DFT results

hybrid DFT (HSE06) predicts that the (100) surface plane of β-K2SO4-type ZnCs2Cl4 (outermost layer Cl, subsurface Cs, from the bulk band edges) has an electron affinity (EA) of 0.92 eV.

hybrid DFT (HSE06) predicts that the (010) surface plane of Rb2Ni(H2P2O7)2·2H2O (P-1) (outermost layer half a layer of O, subsurface H and O, from the bulk band edges) has an electron affinity (EA) of 2.15 eV.